Simulation summary

With r2SCAN-D4//ωB97X-D3(BJ), we obtain for gaseous Me2S2 (name: dimethyl disulfide) (remark: this method's mean absolute error is over its lab check's limit) an ionisation energy (vertical) of 8.66 eV and an adiabatic EA of 0.26 eV.
Calculations on gaseous Si(NEt2)2 (name: bis(diethylamido)silicon) with r2SCAN-D4//ωB97X-D3(BJ) (remark: not checked against measurements) yield an ionisation energy (vertical) of 7.09 eV and an adiabatic ionization energy of 6.83 eV.
Calculations on gaseous BiMe (name: methylbismuth) with B2GP-PLYP-D3(BJ)//ωB97X-D3(BJ) (remark: not checked against measurements) yield an ionisation energy (vertical) of 7.46 eV, a vertical electron affinity (VEA) of 0.90 eV, an adiabatic EA of 0.99 eV and an anion VDE of 0.96 eV.
With PBE0-D3(BJ)//ωB97X-D3(BJ), we obtain for gaseous RuF2(CO)4 (name: tetracarbonyldifluororuthenium) (remark: not checked against measurements) an ionisation energy (vertical) of 9.79 eV, an adiabatic ionization energy of 9.32 eV, a vertical electron affinity (VEA) of 0.91 eV, an adiabatic electron affinity (anion is a weakly bound complex of fragments) of 1.65 eV and a vertical photodetachment energy of the anion (loosely associated fragments) of 3.20 eV.
Calculations on gaseous SnCl2(OMe2) (name: dichloro(dimethyl ether)tin) with ωB97M-V//ωB97X-D3(BJ) (remark: not checked against measurements) yield an ionisation energy (vertical) of 9.26 eV, an adiabatic ionization energy of 8.73 eV, an adiabatic electron affinity (anion is a weakly bound complex of fragments) of 1.10 eV and a vertical photodetachment energy of the anion (loosely associated fragments) of 1.94 eV.
Calculations on gaseous CrOF (name: fluorooxochromium) with CCSD(T)//ωB97X-D3(BJ) (remark: not checked against measurements) yield an ionisation energy (vertical) of 9.58 eV, a vertical electron affinity (VEA) of 1.17 eV and an adiabatic EA of 1.44 eV.
With PBE0-D3(BJ)//ωB97X-D3(BJ), we obtain for gaseous BrF3 (name: bromine trifluoride) (remark: not checked against measurements) an ionisation energy (vertical) of 12.10 eV, an adiabatic ionization energy of 11.87 eV, a vertical electron affinity (VEA) of 1.54 eV, an adiabatic EA of 3.37 eV and an anion VDE of 4.94 eV.
With B2GP-PLYP-D3(BJ)//ωB97X-D3(BJ), we obtain for gaseous MoCl2Br (name: bromodichloromolybdenum) (remark: not checked against measurements) an ionisation energy (vertical) of 8.86 eV, an adiabatic ionization energy of 8.71 eV, a vertical electron affinity (VEA) of 1.79 eV, an adiabatic EA of 2.47 eV and an anion VDE of 3.07 eV.
With r2SCAN-D4//ωB97X-D3(BJ), we obtain for gaseous SiH2Cl (name: chlorosilyl radical) (remark: not checked against measurements) an ionisation energy (vertical) of 8.95 eV, a vertical electron affinity (VEA) of 0.98 eV and an anion VDE of 2.30 eV.
Calculations on gaseous SbMe2(SMe) (name: (methanethiolato)dimethylantimony) with CCSD(T)//ωB97X-D3(BJ) (remark: not checked against measurements) yield an ionisation energy (vertical) of 8.48 eV, an adiabatic ionization energy of 7.95 eV, an adiabatic EA of 0.07 eV and an anion VDE of 0.75 eV.
Calculations on gaseous CF3CH=CHCF3 (name: (E)-1,1,1,4,4,4-hexafluoro-2-butene) with ωB97M-V//ωB97X-D3(BJ) yield an ionisation energy (vertical) of 11.90 eV, an adiabatic ionization energy of 11.42 eV and an adiabatic EA of 0.51 eV.
Calculations on gaseous S(OMe)2 (name: dimethoxosulfur) with PBE0-D3(BJ)//ωB97X-D3(BJ) (remark: not checked against measurements) yield an ionisation energy (vertical) of 8.61 eV, an adiabatic ionization energy of 8.03 eV, an adiabatic EA of 0.20 eV and an anion VDE of 2.45 eV.